We ran TASK on orthorhombic In2CaTe4 (Cccm) and found that its mh* (harmonic average over directions) is 0.491 m₀.

We ran r²SCAN on rhombohedral Hg2Cd2MgS5 (R3m) and found that its mh* (harmonic average over directions) is 0.292 m₀.

When NaAlSnTe3Se (P1) is calculated with LDA, the mh* (harmonic average over directions) is 0.895 m₀ and the formation energy referenced to the I-4 phases of NaAlSnSe4 and NaAlSnTe4 is 1.897 meV per atom.

We ran GGA-PBEsol on rhombohedral YSbO3 (R3m) and found that its mh* (harmonic average over directions) is 2.075 m₀, its modulus of rigidity (Hill average) is 24.23 GPa, its Hill-averaged Young's modulus is 65.17 GPa, its elastic tensor component C11 is 146.5 GPa and its elastic tensor component C12 is 91.30 GPa.

When Ba2TlIO6 (R-3) is calculated with GGA-PBEsol (remark: doubtful: two programs disagree under PBEsol), the mh* (harmonic average over directions) is 1.192 m₀.

When cubic MoCdSrBaO6 (F-43m) is calculated with r²SCAN (remark: doubtful), the mh* (harmonic average over directions) is 0.668 m₀.

We ran GGA-PBEsol on Sn2OFBr (Cmme) and found that its mh* (harmonic average over directions) is 1.336 m₀, its modulus of rigidity (Hill average) is 17.60 GPa, its Hill-averaged Young's modulus is 46.52 GPa, its Poisson's ratio (Voigt–Reuss–Hill average) is 0.321 and its vL (polycrystal) is 3.356 km s⁻¹.

We ran GGA-PBEsol on monoclinic CdZnMgSeTe2 (C2) and found that its mh* (harmonic average over directions) is 0.255 m₀, its modulus of rigidity (Hill average) is 16.57 GPa, its Hill-averaged Young's modulus is 44.30 GPa, its Γ-point frequency of the computational cell's topmost phonon branch is 273.9 cm^-1, its formation energy referenced to the Imm2 phases of MgZn2SeTe2 and MgCd2SeTe2 is 0.184 meV per atom and its Poisson's ratio (Voigt–Reuss–Hill average) is 0.337.